Rb2ScAgF6 [R-3, rhombohedral]
functional: DFT (r2SCAN)
formation energy: -3.20 eV per atom

AgCu2Al4 [R-3m, rhombohedral]
functional: PET-OMAD-S (machine-learned potential)
formation energy: -0.01 eV per atom

InPd4Bi2Sb [Imm2, orthorhombic]
functional: vdW-DF-cx
remark: doubtful: it includes the strain energy of another functional's geometry
formation energy: -0.31 eV per atom

CoPTe [Pbca]
functional: hybrid DFT (HSE06)
formation energy: -0.32 eV per atom

chalcopyrite ZnSiAs2
functional: BEEF-vdW
formation energy: -0.18 eV per atom
experiment: formation enthalpy = -92.9 kJ/mol

LaCuRhGe2 [I-4m2, tetragonal]
functional: DFT (r2SCAN)
formation energy: -0.71 eV per atom

Sc8PdCu2 [C2/m, monoclinic]
functional: DFT (r2SCAN)
formation energy: -0.29 eV per atom

TaTi2Sn2Se10 [C2/m]
functional: OFR2
remark: doubtful: it includes the strain energy of another functional's geometry
formation energy: -0.79 eV per atom